DFT results

P4/nmm LaOCl(001) on Im-3m Ta(110) by r²SCAN+rVV10 (remark: this method missed its lab check) => static permittivity of the film along the normal 10.5
Os(0001)/TaN-terminated Ta2N(10−11) stack by r²SCAN+rVV10 => work of separation 3.59 J/m², work of adhesion (at most twice the metal's surface energy) 3.59 J/m², contact angle 91 degrees, spacing 2.09 Å
Ge(001) covered by ScRu by r²SCAN with HSE06 band edges (remark: this method failed its lab check) => electron barrier 0.25 eV, hole barrier 0.40 eV
hexagonal GaN(0001)A/rhombohedral CdCl2(0001) by r²SCAN+rVV10 => work of separation 0.92 J/m², shortest distance across 2.22 Å, interface dipole -1.03 eV
Pm-3m HoRh(110) on Cmcm InVO4(001) by r²SCAN+rVV10 => shortest distance across 2.14 Å, interface dipole -1.16 eV
MgTe–Hg0.3125Zn0.25Mg0.4375Te heterointerface, strained to CdTe (001) by HSE06 + spin-orbit coupling => electron barrier from the first layer into the second -0.963 eV, hole barrier from the first layer into the second -0.634 eV, computed first layer's gap 2.935 eV, computed second layer's gap 1.337 eV
c-BN(110) covered by Li by r²SCAN with HSE06 band edges (remark: this method failed its lab check) => electron barrier 1.87 eV, hole barrier 3.91 eV
Cu(001)/KBr(001) stack by r²SCAN+rVV10 (remark: this method failed a lab check: a work of adhesion's change between two substrates) => work of separation 0.44 J/m², work of adhesion (at most twice the metal's surface energy) 0.44 J/m², contact angle 141 degrees
TaN(10-10) [P-6m2] on top of cubic CdS(100) by r²SCAN+rVV10 with HSE06 band edges (remark: this method failed a lab check: a barrier's change between two metals on one substrate) => electron barrier 1.27 eV, hole barrier 0.84 eV
Ta(110)/brookite-structured TiO2(110) stack by r²SCAN+rVV10 => spacing 1.21 Å
Pb(111)/baddeleyite-structured ZrO2(001) stack by r²SCAN+rVV10 with HSE06 band edges => electron barrier 1.14 eV
Fm-3m GeTe(100) on Fd-3m Ge(100) by r²SCAN+rVV10 => shortest distance across 2.44 Å, interface dipole 0.03 eV
In(101)/NbSi2(0001) stack by r²SCAN+rVV10 => work of separation 1.92 J/m², work of adhesion (at most twice the metal's surface energy) 1.03 J/m², contact angle 0 degrees, spacing 2.40 Å
P63/mcm Ti5Si3(0001) on Fm-3m Cs2SnCl6(111) by r²SCAN+rVV10 (remark: this method failed a lab check: work of separation) => work of separation 1.92 J/m²
P42/mnm MoO2(001) on Ia-3 Lu2O3(100) by r²SCAN+rVV10 => shortest distance across 1.76 Å, interface dipole 2.31 eV
amorphous SiO2/largely crystalline HfO2 with an oxide layer of 75% Sn and 25% Nd by r2SCAN (remark: a learned potential made the glass) => threshold shift -0.174 V, added thickness 2.740 Å, energy per cation from its crystalline oxide 0.425 eV